Calculated properties

rev-vdW-DF2//r2SCAN+rVV10 run on amorphous HfO2 with 6.7 OH per nm², reaction ZnEt2 → ZnEt* + Et* (ZnEt2 = diethylzinc), 1.19 nm² cell (remark: not checked against measurements; one patch of a glass that a learned potential made) finished: reaction energy from the separated reactants to the adsorbed products, with the surface annealed = -0.30 eV
rev-vdW-DF2//r2SCAN+rVV10 run on clean ruthenium (0001) surface, reaction [C4H9S]* + Ru(acac)2(CO)2 → [C4H9S]Ru(acac)2(CO)* + CO (Ru(acac)2(CO)2 = bis(acetylacetonato)dicarbonylruthenium) at a full inhibitor layer of butanethiol (bound by BuSH → C4H9S* + ½ H2; 5.7 per nm²), 1.57 nm² surface unit cell (remark: not checked against measurements; from a constrained structure, not a true saddle) finished: TS energy relative to separated reactants = 7.81 eV, activation energy from the adsorbed state = 8.33 eV
RPBE//r2SCAN+rVV10 run on clean iridium (111) surface, reaction Ru(EtCp)2 → C14H17Ru* + H* (by C-H scission; Ru(EtCp)2 = bis(ethylcyclopentadienyl)ruthenium), 1.02 nm² surface unit cell (remark: not checked against measurements) finished: reaction energy from the separated reactants to the adsorbed products, with the surface annealed = 0.84 eV
transition-state theory on r2SCAN+rVV10 run on bare TiN(100) surface, reaction [C4H7O]* + MoO2Cl2 → Cl* + [C4H7O]MoO2Cl* at a full inhibitor layer of butanal (bound by butanal → C4H7O* + ½ H2; 5.6 per nm²), A = 1.78 nm², P = 10 Pa (remark: not checked against measurements; from a constrained structure, not a true saddle; the top may be a constrained point on the way into the layer; with estimated vibrations) finished: log10 of the net rate per site in s⁻¹ at 250 °C, ignoring competing reactions = -6.6, log10 of the net rate per site in s⁻¹ at 400 °C, ignoring competing reactions = -5.5
transition-state theory on optB88-vdW//r2SCAN+rVV10 run on clean copper (111) surface, hydridodimethylaluminium adsorbed on a full inhibitor layer of butanethiol (bound by BuSH → C4H9S* + ½ H2; 6.1 per nm²), less one molecule per cell,, 1.48 nm² surface unit cell (remark: not checked against measurements; with estimated vibrations) finished: activation energy of non-dissociative desorption at 250 °C (Arrhenius) = 1.34 eV, base-10 logarithm of the rate constant for desorption of the intact molecule in s⁻¹ at 150 °C = 0.4, base-10 logarithm of the rate constant for desorption of the intact molecule in s⁻¹ at 250 °C = 3.4, base-10 logarithm of the rate constant for desorption of the intact molecule in s⁻¹ at 350 °C = 5.5
rev-vdW-DF2//r2SCAN+rVV10 run on disordered RuO2 layer on Ru(0001), with 3.8 OH per nm² (a model of ruthenium's native oxide), reaction MoCl5 → MoCl4* + Cl* at a full inhibitor layer of aniline (bound by aniline + OH* → C6H6N* + H2O; 3.8 per nm²), 1.57 nm² cell (remark: not checked against measurements; its electronic state is in doubt; one patch of a glass that a learned potential made) finished: adsorbed-product state energy with respect to the isolated reactants = -0.53 eV
rev-vdW-DF2//r2SCAN+rVV10 run on clean tungsten (110) surface, reaction [C4H9S]* + Mo(PhEt)2 → [C4H9S]Mo(PhEt)* + PhEt (Mo(PhEt)2 = bis(ethylbenzene)molybdenum) at a full inhibitor layer of butanethiol (bound by BuSH → C4H9S* + ½ H2; 6.1 per nm²), less one molecule per cell,, 1.48 nm² surface unit cell (remark: not checked against measurements; from a constrained structure, not a true saddle; the reference layer relaxed to a lower form) finished: activation energy from the adsorbed state = 5.67 eV
r2SCAN+rVV10 run on clean platinum (111) surface, reaction C6H9* + H2 → hexyne + H* at a full inhibitor layer of 3-hexyne (bound by hexyne → C6H9* + ½ H2; 3.0 per nm²), 1.67 nm² surface unit cell (remark: this method missed its lab check on layers' densities and losses) finished: activation energy from the adsorbed state = 0.55 eV, TS energy relative to separated reactants = 0.49 eV, highest barrier measured from an on-path minimum = 0.82 eV, adsorbed-product state energy with respect to the isolated reactants = -0.84 eV, overall reaction energy, separated reactants to separated products = 1.59 eV, by-product desorption energy = 2.43 eV
rev-vdW-DF2//r2SCAN+rVV10 run on native copper oxide modeled as Cu2O(100) with 5.6 bridging OH nm⁻², tetrakis(dimethylamido)hafnium adsorbed on a full inhibitor layer of acetic acid (bound by AcOH + OH* → C2H3O2* + H2O; 5.6 per nm²), less one molecule per cell,, 1.43 nm² surface unit cell (remark: not checked against measurements) finished: molecular E_ads, negative for exothermic adsorption = -0.39 eV
transition-state theory on r2SCAN+rVV10 run on hydroxylated hexagonal La2O3(0001), with 10.0 OH per nm², RuO4 adsorbed, 1.20 nm² cell (remark: not checked against measurements; an electron probably moves on adsorption; its electronic state is in doubt; the slab has a lower form; the surface has many forms, and lower ones may exist) finished: activation energy of non-dissociative desorption at 250 °C (Arrhenius) = 0.95 eV, log₁₀ of the Arrhenius prefactor for desorption of the intact molecule, in s⁻¹, at 250 °C = 16.2, base-10 logarithm of the rate constant for desorption of the intact molecule in s⁻¹ at 150 °C = 4.8, base-10 logarithm of the rate constant for desorption of the intact molecule in s⁻¹ at 250 °C = 7.0, base-10 logarithm of the rate constant for desorption of the intact molecule in s⁻¹ at 350 °C = 8.4, base-10 logarithm of the rate constant for desorption of the intact molecule in s⁻¹ at 450 °C = 9.5
transition-state theory on optB88-vdW//r2SCAN+rVV10 run on OH-terminated a-WO3 (4.1 OH/nm²) as a model for tungsten native oxide, HfCl4 adsorbed on a full inhibitor layer of 3-hexyne (bound by hexyne + H* → C6H11*; 2.7 per nm²), less one molecule per cell,, 1.46 nm² surface unit cell (remark: not checked against measurements; one patch of a glass that a learned potential made; the adsorbed precursor has a lower state, perhaps behind a barrier; with estimated vibrations) finished: activation energy of non-dissociative desorption at 250 °C (Arrhenius) = 1.00 eV, base-10 logarithm of the rate constant for desorption of the intact molecule in s⁻¹ at 150 °C = 4.7, base-10 logarithm of the rate constant for desorption of the intact molecule in s⁻¹ at 250 °C = 7.0, base-10 logarithm of the rate constant for desorption of the intact molecule in s⁻¹ at 350 °C = 8.5
transition-state theory on optB88-vdW//r2SCAN+rVV10 run on amorphous Si3N4 with 4.3 NH2 and 4.3 NH per nm², carrying the product of N-H* + Ru(acac)2(CO)2 → N-Ru(acac)(CO)2* + Hacac, H2 adsorbed, 2.33 nm² cell (remark: not checked against measurements; one patch of a glass that a learned potential made; the precursor's own reaction is doubtful; the slab has a lower form) finished: base-10 logarithm of the rate constant for desorption of the intact molecule in s⁻¹ at 150 °C = 12.6
transition-state theory on ωB97M-V//r2SCAN+rVV10 run on a-SiO2 with an OH site density of 4.1 sites/nm², reaction O-H* + NiCp2 → O-Ni(C5H5)* + CpH (NiCp2 = bis(cyclopentadienyl)nickel) at a full inhibitor layer of (dimethylamino)trimethylsilane (bound by SiMe3(NMe2) + H* → SiC3H9* + C2H7N; 2.8 per nm²), less one molecule per cell,, A = 1.45 nm², P = 10 Pa (remark: not checked against measurements; one patch of a glass that a learned potential made; the slab has a lower form; with estimated vibrations) finished: Ea(from adsorbed state, 250 °C) in the Arrhenius rate law = 1.23 eV, log10 of the surface reaction rate constant relative to the adsorbed state, k in s⁻¹, T = 250 °C = -0.1, log10 of the reverse rate constant in s⁻¹ at 250 °C = 7.1, −kB d ln k_des/d(1/T) of the gaseous product at 250 °C = 0.42 eV, 250 °C desorption rate constant of the gaseous product, as log10(k/s⁻¹) = 12.6, log10 of the reactive uptake coefficient at 250 °C = -10.0
transition-state theory on HSE06-D3(BJ)//r2SCAN+rVV10 run on model native oxide of Mo: a-MoO3, 4.1 OH nm⁻², reaction Ru(EtCp)(NC4H4) → C11H12NRu* + H* (by C-H scission; Ru(EtCp)(NC4H4) = (ethylcyclopentadienyl)(pyrrolyl)ruthenium), A = 1.46 nm², P = 10 Pa (remark: r2SCAN+rVV10 missed its lab check on sticking probabilities; an upper limit; from a constrained structure, not a true saddle; its electronic state is in doubt; one patch of a glass that a learned potential made; with estimated vibrations) finished: log10 of the surface reaction rate constant relative to the adsorbed state, k in s⁻¹, T = 250 °C = -21.2
optB88-vdW//r2SCAN+rVV10 run on wurtzite CoO(0001) with 5.7 bridging OH per nm² (a model of cobalt's native oxide), carrying the product of MoOF4 → MoOF3* + F*, H2 adsorbed, 1.40 nm² cell (remark: not checked against measurements; the precursor's own reaction is doubtful; this method nearly closes the oxide's gap) finished: molecular E_ads, negative for exothermic adsorption = -0.11 eV
transition-state theory on rev-vdW-DF2//r2SCAN+rVV10 run on clean (010) surface of orthorhombic NiSi (Pnma, b < a and b < c), reaction [C4H9S]* + Ru(tmm)(CO)3 → [C4H9S]Ru(tmm)(CO)2* + CO (Ru(tmm)(CO)3 = tricarbonyl(trimethylenemethane)ruthenium) at a full inhibitor layer of butanethiol (bound by BuSH → C4H9S* + H*; 4.4 per nm²), less one molecule per cell,, A = 1.13 nm², P = 10 Pa (remark: not checked against measurements; a spectator ligand has slipped on or left its metal; from a constrained structure, not a true saddle; the products lie above the transition state; the reference layer relaxed to a lower form; the slab has a lower form; with estimated vibrations) finished: log10 of the surface reaction rate constant relative to the adsorbed state, k in s⁻¹, T = 250 °C = -12.6